When amorphous 62.6In$_2$O$_3$-37.4HfO$_2$ (mol%) is calculated with r²SCAN with HSE06's shift (remark: a learned potential made the glass), the refractive index at 633 nm is 2.101.
When amorphous Ni$_{32}$Co$_{28}$P$_{22}$Al$_{18}$ is calculated with DFT-r2SCAN (remark: a learned potential made the glass), the density is 6.828 g/cm³, the mean coordination is 11.6, the mean bond length is 2.502 Å and the formation energy is -0.365 eV/atom.
When amorphous 89.5SiO$_2$-10.5P$_2$O$_5$ (mol%) is calculated with r²SCAN+rVV10 (remark: a learned potential made the glass), the density is 2.301 g/cm³, the Young's modulus is 62.7 GPa, the mean coordination of the cations is 4.03, the mean bond length is 1.610 Å and the formation energy is -2.81 eV/atom.
We ran r²SCAN with HSE06's shift on amorphous As$_{47}$Se$_{31}$Te$_{17}$S$_5$ (remark: a learned potential made the glass; this method failed a lab check: Tauc gap, between like materials) and found that its calculated Tauc gap is 1.21 eV.
When amorphous Si$_{52}$C$_{48}$ (2.292 g/cm3) is calculated with DFT-r2SCAN (remark: a learned potential made the glass), the static dielectric constant is 12.5.
When amorphous 42.9In$_2$O$_3$-45.7ZnO-11.4SnO$_2$ (mol%) is calculated with DFT-r2SCAN (remark: a learned potential made the glass), the static dielectric constant is 14.6.
We ran DFT-r2SCAN on amorphous B$_{0.64}$Si$_{0.36}$O$_{1.307}$N$_{0.249}$ (remark: a learned potential made the glass) and found that its static dielectric constant is 4.07.
When amorphous 35In$_2$O$_3$-57.1SnO$_2$-7.9Ga$_2$O$_3$ (mol%) is calculated with r²SCAN with HSE06's shift (remark: a learned potential made the glass), the refractive index at 633 nm is 2.098.
When melt-quenched amorphous Hf22.3Sc17.5O39.2N21.1 is calculated with r²SCAN+rVV10 (remark: a learned potential made the glass), the density is 7.452 g/cm³, the Young's modulus is 160 GPa, the mean coordination of the cations is 5.82, the mean bond length is 2.132 Å and the formation energy is -3.03 eV/atom.
When amorphous Si$_{0.55}$Ca$_{0.18}$Mg$_{0.18}$B$_{0.09}$O$_{0.971}$N$_{0.416}$ is calculated with r²SCAN+rVV10 (remark: a learned potential made the glass), the mean bond length is 1.926 Å and the formation energy is -2.42 eV/atom.
We ran DFT-r2SCAN on amorphous Ge$_{39}$Si$_{17}$Se$_{44}$ (remark: a learned potential made the glass) and found that its static dielectric constant is 15.3.
When amorphous Fe$_{74}$B$_{26}$ is calculated with DFT-r2SCAN (remark: a learned potential made the glass), the density is 7.238 g/cm³, the mean coordination is 12.1, the mean bond length is 2.437 Å and the formation energy is -0.0106 eV/atom.
We ran a learned potential on amorphous Ge$_{25}$As$_{24}$Se$_{37.7}$Te$_{13.3}$ and found that its density is 4.521 g/cm³, its number density is 32.86 atoms/nm³ and its mean coordination is 2.765.
We ran DFT-r2SCAN on amorphous Ge$_{37}$As$_{26}$Ga$_6$S$_{31}$ (remark: a learned potential made the glass) and found that its static dielectric constant is 16.7.
We ran r²SCAN+rVV10 on amorphous Hf$_{0.62}$La$_{0.25}$Zr$_{0.13}$O$_{1.12}$N$_{0.503}$ (remark: a learned potential made the glass) and found that its density is 8.183 g/cm³, its Young's modulus is 128 GPa, its mean coordination of the cations is 6.06, its mean bond length is 2.236 Å and its formation energy is -3.07 eV/atom.
We ran r²SCAN with HSE06's shift on amorphous In54Zn29W11Sn6 oxide (remark: a learned potential made the glass) and found that its calculated Tauc gap is 2.71 eV and its refractive index at 633 nm is 2.097.